Computed values

The reaction H(surface) + HBr(g) → Br(surface) + H2(g) on Ge(100)-(2×1):H (one H on each dimer atom) with 3.1 H per nm² replaced by Br (A = 1.28 nm² per surface cell) was studied in RPBE//r2SCAN+rVV10 (remark: r2SCAN+rVV10 missed its lab check on metals), where its mean reaction energy (from zero up to this coverage) equals -0.68 eV and its mean reaction energy (from 1.6 per nm² up to this coverage) equals -0.63 eV.